| compound | symmetry | case | theory | remark | result |
|---|---|---|---|---|---|
| Ru2Al3 | I4/mmm | Ta_{Ru} defect, chemical potentials bounded by the elemental phases or spontaneous vacancy formation, competing compounds not considered | RPBE on r2SCAN geometries | not checked against measurements | defect formation energy of dissolved Ta, Ru-rich chemical potentials, bulk Ta reference 1.70 eV; defect formation energy of dissolved Ta, Al-rich chemical potentials, bulk Ta reference 0.02 eV |
| interstitial Pt in a-SiN:H with 20 at.% H | - | defect charge +2, E_F at mid-gap, mean over cells (lowest-energy site in each) | r2SCAN+rVV10 on r2SCAN geometries | not checked against measurements; the glass is a bond-switching model; the glass settled further in some cells; charge or spin leaves the guest in some cells | solution energy referenced to bulk Pt 3.47 eV; solution energy referenced to the isolated Pt atom -2.64 eV |
| amorphous GeSe2 | - | one NH3 molecule, at one cell's lowest site, centred 3.22 Å from the nearest atom of the undisturbed glass, closest contact N to Ge 2.15 Å | PBE0-D3(BJ) on r2SCAN+rVV10 geometries | not checked against measurements; a learned potential made the glass; bonds of the glass change | solution energy E_sol (gas-phase reference, negative = bound) -1.00 eV |
| ZrC | Fm-3m | Au on Zr's site, rich limits set by the pure elements or spontaneous vacancies, ignoring other compounds | DFT (r2SCAN) | not checked against measurements | defect formation energy of dissolved Au, Zr-rich chemical potentials, bulk Au reference 6.16 eV; defect formation energy of dissolved Au, C-rich chemical potentials, bulk Au reference 5.01 eV |
| ScAl | Pm-3m | Si on Al's site, rich limits set by the pure elements or spontaneous vacancies, ignoring other compounds | RPBE on r2SCAN geometries | not checked against measurements | defect formation energy of dissolved Si, Sc-rich chemical potentials, bulk Si reference -0.81 eV; defect formation energy of dissolved Si, Al-rich chemical potentials, bulk Si reference 0.05 eV |
| single Ag interstitial in bond-switching amorphous SiO2 of ordinary density | - | defect charge -1, E_F at mid-gap, mean over cells (lowest-energy site in each) | PBEsol on r2SCAN geometries | not checked against measurements; the glass is a bond-switching model | solution energy referenced to bulk Ag 4.03 eV; solution energy referenced to the isolated Ag atom 0.94 eV |
| HfN | Fm-3m | Zr on Hf's site, rich limits set by the pure elements or spontaneous vacancies, ignoring other compounds | PBEsol on r2SCAN geometries | not checked against measurements | defect formation energy of dissolved Zr, Hf-rich chemical potentials, bulk Zr reference -0.50 eV; defect formation energy of dissolved Zr, N-rich chemical potentials, bulk Zr reference -2.40 eV |
| dititanium nitride (Ti2N) | P42/mnm | Cd_{N} defect, chemical potentials bounded by the elemental phases or spontaneous vacancy formation, competing compounds not considered | RPBE on r2SCAN geometries | not checked against measurements | defect formation energy of dissolved Cd, Ti-rich chemical potentials, bulk Cd reference 5.41 eV; defect formation energy of dissolved Cd, N-rich chemical potentials, bulk Cd reference 8.96 eV |
| vanadium aluminum carbide (V2AlC) | P63/mmc | Mo_{i} defect | DFT (r2SCAN) | not checked against measurements; it pushes an atom of Al off its site | solution energy of Mo relative to bulk Mo 4.53 eV |
| interstitial W in amorphous HfO2 | - | defect charge +6, E_F at mid-gap, mean over cells (lowest-energy site in each) | DFT (r2SCAN) | not checked against measurements; a learned potential made the glass | solution energy referenced to bulk W 1.73 eV; solution energy referenced to the isolated W atom -6.20 eV |
| La2Si2O7 in the amorphous state | - | one H2O molecule, energetically preferred site in one glass model, centered 2.14 Å from the nearest atom of the unperturbed network, closest approach H–O at 1.52 Å | rev-vdW-DF2 on r2SCAN+rVV10 geometries | not checked against measurements; a learned potential made the glass; bonds of the glass change; for the intact gas, which may also react with the glass; a lower site may be missing | solution energy E_sol (gas-phase reference, negative = bound) -0.77 eV |
| an extra Ta atom in amorphous W36Si14N50 | - | relaxed from the largest voids, mean over sites | PBEsol on r2SCAN geometries | not checked against measurements; a learned potential made the glass; the glass settled further at some sites | solution energy referenced to bulk Ta -1.61 eV |
| trigonal Ni$_{2}$Al$_{3}$ intermetallic | #164 | bismuth at the aluminum position, lowest-energy inequivalent site | DFT (r2SCAN) | not checked against measurements | defect formation energy of dissolved Bi, chemical potentials fixed by bulk Bi and bulk Al 2.07 eV |
| dinickel silicide (Ni2Si) | Pnma | Ar bound to the Si vacancy, Ar adjacent to 10 Ni and 2 Si, E_f(vacancy) included, reference states: Ar gas for the solute, pure Si for the removed atom | DFT (r2SCAN) | not checked against measurements | solution energy without ZPE correction 8.28 eV; heat of solution with zero-point correction 8.32 eV |
| interstitial Y in amorphous Ta2O5 | - | defect charge +3, E_F at mid-gap, mean over cells (lowest-energy site in each) | PBEsol on r2SCAN geometries | not checked against measurements; a learned potential made the glass | solution energy referenced to bulk Y -6.95 eV; solution energy referenced to the isolated Y atom -11.56 eV |
| Ta4N5 | I4/m | Li_{i} defect | RPBE on r2SCAN geometries | not checked against measurements | solution energy of Li relative to bulk Li -0.92 eV |
| trinickel silicide (Ni3Si) | Pm-3m | Ca_{Ni} defect, chemical potentials bounded by the elemental phases or spontaneous vacancy formation, competing compounds not considered | DFT (r2SCAN) | not checked against measurements | defect formation energy of dissolved Ca, Ni-rich chemical potentials, bulk Ca reference 3.28 eV; defect formation energy of dissolved Ca, Si-rich chemical potentials, bulk Ca reference 2.70 eV |
| tantalum diboride (TaB2) | P6/mmm | Ge_{Ta} defect | RPBE on r2SCAN geometries | not checked against measurements | defect formation energy of dissolved Ge, chemical potentials fixed by bulk Ge and bulk Ta 4.42 eV |
| iridium oxide (IrO2) | P42/mnm | Rh_{O} defect | RPBE on r2SCAN geometries | not checked against measurements | Rh impurity formation energy, referenced to bulk Rh and O2 5.65 eV |
| interstitial Rh atom in hydrogenated amorphous silicon containing 10 at.% hydrogen | - | defect charge -1, E_F at mid-gap, mean over cells (lowest-energy site in each) | DFT (r2SCAN) | not checked against measurements; a learned potential made the glass; the glass settled further in some cells | solution energy referenced to bulk Rh -1.60 eV; solution energy referenced to the isolated Rh atom -7.00 eV |
| rhodium silicide (RhSi) | Pnma | C bound to the Si vacancy, 5 Rh around C, vacancy creation plus C insertion, diamond and elemental Si reservoirs | PBEsol on rescaled r2SCAN geometries | not checked against measurements | solution energy without ZPE correction 4.29 eV |
| pentatitanium trisilicide (Ti5Si3) | P63/mcm | Ir_{Si} defect | DFT (r2SCAN) | not checked against measurements | defect formation energy of dissolved Ir, chemical potentials fixed by bulk Ir and bulk Si 0.77 eV |
| Y2O3 in the amorphous state | - | one N2 molecule, energetically preferred site in one glass model, centered 1.99 Å from the nearest atom of the unperturbed network, closest approach N–Y at 2.56 Å | r2SCAN on r2SCAN+rVV10 geometries | not checked against measurements; a learned potential made the glass; bonds of the glass change | solution energy E_sol (gas-phase reference, negative = bound) 0.42 eV |
| trimolybdenum silicide (Mo3Si) | Pm-3n | Na_{Si} defect, chemical potentials bounded by the elemental phases or spontaneous vacancy formation, competing compounds not considered | PBEsol on r2SCAN geometries | not checked against measurements | defect formation energy of dissolved Na, Mo-rich chemical potentials, bulk Na reference 3.50 eV; defect formation energy of dissolved Na, Si-rich chemical potentials, bulk Na reference 4.98 eV |